| compound | case | functional | remark | ⁷¹Ga QCC (C_Q) [MHz] | quadrupolar asymmetry parameter ηQ |
|---|---|---|---|---|---|
| InGaZnO4 (amorphous, low density, 5.53 g/cm³) | Ga atom (bonded to 4 O; 3.49 Å from the defect) at interstitial H (charge -1; as H on metal; nearest metals Zn at 1.7 Å, In at 1.9 Å, Zn at 3.0 Å, Ga at 3.3 Å and Ga at 3.5 Å) | r2SCAN meta-GGA | such values missed their lab check; a learned potential made the glass; usually not the lowest form at this charge | 24.0 | 0.66 |